{"compound": "HfZrO4", "space_group": "Pc", "system": "La on Zr's site next to interstitial H, polar orthorhombic phase, Hf and Zr in alternate (001) planes, charge 0, C1 symmetry, atom: the defect's H, with 1 O, 1 Hf, 1 Zr and 1 La as neighbours", "method": "r2SCAN meta-GGA", "d(H···O) to the closest acceptor that O–H points towards [Å]": 1.91, "R(O···O) to the nearest acceptor faced by the O–H group [Å]": 2.61, "angle at H between the donor O and the nearest acceptor (O) that the O-H group faces [deg]": 127}
{"compound": "gaseous CaMe", "system": "name: methylcalcium", "method": "binary-encounter-Bethe (BEB) theory on G0W0 levels//ωB97X-D3(BJ)", "remark": "not checked against measurements", "total cross section for ionization by electron impact at 50 eV [Å²]": 9.14, "total cross section for ionization by electron impact at 70 eV [Å²]": 8.65, "total cross section for ionization by electron impact at 100 eV [Å²]": 7.71, "total cross section for ionization by electron impact at 200 eV [Å²]": 5.45, "total cross section for ionization by electron impact at 500 eV [Å²]": 2.94, "total cross section for ionization by electron impact at 1000 eV [Å²]": 1.72}
{"compound": "α-cristobalite SiO2(101) surface with 4.9 single silanol groups per nm²", "system": "band of the skeletal bend at CH bonded to two C and Hf (the lower in wavenumber of 2 such; 4 modes per cell) at the reacting site before the step O-Hf(C5H5)2Cl* + H2O → O-Hf(C5H5)2(OH)* + HCl (earlier: HfCp2Cl2 binds at O-H and loses Cl as HCl), 1.6 nm² supercell", "method": "DFT (PBEsol)", "remark": "such values missed their lab check in r2SCAN+rVV10", "intensity-weighted average harmonic wavenumber [cm-1]": 610}
{"compound": "vitreous HfAl2O5", "system": "one N2 molecule, at the transition state in the bottleneck of one simulation cell, centered 1.89 Å from the nearest atom of the unperturbed glass, shortest contact N···O 2.03 Å", "method": "r²SCAN+rVV10", "remark": "a learned potential made the glass; for the intact gas, which may also react with the glass; the gas reacts beyond the saddle; the gas is partly an ion, which semilocal DFT favours; a lower path may be missing", "guest harm. vib. freq. (highest, glass fixed) [cm-1]": 2230, "harmonic wavenumber ν̃ of the 2nd highest guest mode in a rigid glass matrix [cm-1]": 630, "3rd highest harmonic frequency from the guest-only partial Hessian [cm-1]": 500, "guest harm. vib. freq. (4th highest, glass fixed) [cm-1]": 390, "guest harm. vib. freq. (5th highest, glass fixed) [cm-1]": 300}
{"compound": "Si_C near the interface of SiO2 on polar 4H-SiC faces, structure model 3", "system": "3.8 Å into the 4H-SiC from interface 1, the Si face, (0001), of 4H-SiC against SiO2, at a site bonded to 4 Si, Fermi level at the VBM of 4H-SiC, against Si and graphite", "method": "r2SCAN meta-GGA", "remark": "one site in one model; not checked against measurements", "formation energy for a defect charge of +1 [eV]": 3.91, "formation energy for a defect charge of 0 [eV]": 3.95}
{"compound": "monoclinic Ga2O3", "system": "Fe-on-Ga substitution (FeGa), charge -1, spin 2, on the Ga site with 6 O at a mean 2.00 Å, about Cs symmetry, nucleus: O with 3 Ga at 1.84 to 2.04 Å and 1 Fe at 2.10 Å, 2.1 Å from the atom with the most spin, mean of 3 alike", "method": "HSE06 hybrid DFT", "oxygen-17 hyperfine interaction tensor eigenvalue closest to zero [MHz]": -7.34, "intermediate-magnitude principal value of the ¹⁷O hyperfine tensor [MHz]": -7.67, "oxygen-17 hyperfine interaction tensor eigenvalue farthest from zero [MHz]": -12.8, "core correction A_1c to the ¹⁷O Fermi-contact hyperfine coupling [MHz]": 0.92}
{"compound": "clean InP(110) surface after uptake of 4.1 N atoms/nm²", "system": "surface unit cell of 1.47 nm²", "method": "HSE06//r²SCAN+rVV10", "remark": "a rebuilt layer, which a real surface needn't reach; r2SCAN+rVV10 missed its lab check on level shifts", "vacuum level shift relative to the unmodified surface, referenced to the electrostatic potential deep in the slab [eV]": -0.15}
{"compound": "NH2/NH-terminated β-Si3N4(0001) (6.0 NH2 nm⁻², 6.0 NH nm⁻²)", "system": "band of the symmetric N-H stretch of weakly hydrogen-bonded NH2 bonded to Si (one mode per cell) at the reacting site before the step N-HfCl(NH2)2* + NH3 → N-Hf(NH2)3* + HCl (earlier: HfCl4 binds at N-H and loses Cl as HCl, then NH3 replaces the grafted group's Cl with NH2, releasing HCl (twice)), 1.5 nm² supercell", "method": "DFT (PBEsol)", "remark": "not checked against measurements; rough, from few k-points", "in-plane IR intensity per cell (x + y) [km/mol]": 160}
{"compound": "m-phase HfO2(001) contacted on both sides by TaN(001)", "system": "N atom (bonded to 5 Ta at 2.07 to 2.70 Å; 3.2 Å from the defect's centre; in the electrode's outer plane) at C on O's site (2.2 Å into the monoclinic HfO2(001) from the electrode's outer plane) in a stack", "method": "PBEsol ΔSCF on r²SCAN geometries", "remark": "atoms' shifts narrowly missed their lab check; one small model of the interface; the stack has a lower, rebuilt form", "ΔE_B(N 1s) relative to the same atom in the defect-free system [eV]": -0.44, "N 1s chemical shift due to initial-state effects, relative to the same atom in the defect-free system [eV]": -0.42, "ΔE_B^final(N 1s), screening term only, vs. the same atom without the defect [eV]": -0.02}
{"compound": "the gas-phase reaction Ti(N(CH3)2)4 + Si(NH2)4 → Ti(N(CH3)2)3(NH2) + Si(NH2)3(N(CH3)2)", "system": "second reactant: a molecular model of an amino group; surface modeled: silicon nitride", "method": "ωB97M-V//ωB97X-D3(BJ)", "remark": "not checked against measurements", "enthalpy of reaction at 298 K [kJ/mol]": 12.3, "free enthalpy of reaction Δ_rG at 100 °C and 1 bar [kJ/mol]": 1.4, "free enthalpy of reaction Δ_rG at 200 °C and 1 bar [kJ/mol]": -1.8, "free enthalpy of reaction Δ_rG at 300 °C and 1 bar [kJ/mol]": -5.0, "free enthalpy of reaction Δ_rG at 400 °C and 1 bar [kJ/mol]": -8.3}
{"compound": "C", "space_group": "Fd-3m", "system": "N on C's site next to a vacancy of C, charge 0, spin 1/2, about Cs symmetry, nucleus: N with 3 C at 1.47 to 1.48 Å, part of the defect, 2.74 Å from the atom with the most spin", "method": "r²SCAN on HSE06 geometries", "remark": "may be spin-contaminated", "e²Qq/h (¹⁴N) [MHz]": -6.61, "local spin population from Voronoi analysis [electrons]": 0.025}
{"compound": "hexagonal MoP", "space_group": "P-6m2, hexagonal", "system": "O interstitial defect (O_i), p(H2O) = p(H2) = 1 bar, assuming no compound formation", "method": "RPBE on rescaled r²SCAN geometries", "remark": "not checked against measurements", "log10 of the oxygen solubility (atoms per host atom) at 100 °C": -42.7, "log10 of the oxygen solubility (atoms per host atom) at 400 °C": -24.8, "log10 of the oxygen solubility (atoms per host atom) at 800 °C": -16.3}
{"compound": "O vacancy in the vicinity of the a-SiO2/a-Y2O3 interface", "system": "a-SiO2 side, 4.3 Å from interface 1, site with 2 Si nearest neighbors", "method": "HISS", "remark": "one site in one model; not converged with the cell's size; the same calculation in HSE06 missed its lab check", "E_t − E_v (+2/0), a-Y2O3 [eV]": 2.08}
{"compound": "cubic Mo", "space_group": "Im-3m, cubic", "system": "randomly placed Cr atoms on Mo sites, 25.0 for every 100 sites of the host lattice, starting from ferromagnetic order", "method": "LDA on PBEsol geometries", "remark": "from only two cells", "density of states at the Fermi level [states/(eV atom)]": 0.65}
{"compound": "Cu", "space_group": "Fm-3m", "system": "free-standing 1.07 nm thick (100) film, 6 atomic layers, with 7.8 Cl atoms/nm² adsorbed in an ordered layer on the top face", "method": "PBEsol on rescaled r²SCAN geometries", "remark": "this method missed its lab check on elements' work functions", "average work function of the top and bottom surfaces [eV]": 4.95}
{"compound": "Ru(dmbd)(CO)3* → Ru(CO)3* + dmbd* on Ru(0001) + 3.8 CO/nm²", "system": "1.59 nm² cell, dmbd: 2,3-dimethylbutadiene", "method": "optB88-vdW//rev-vdW-DF2", "remark": "the same calculation in rev-vdW-DF2 missed its lab check on clean surfaces' barriers; the barrier may be far too high, as the top wasn't joined to the reactant; no saddle, as the path falls straight to the products", "maximum energy along the proposed reaction path, relative to the gas-phase reactant [eV]": -2.88}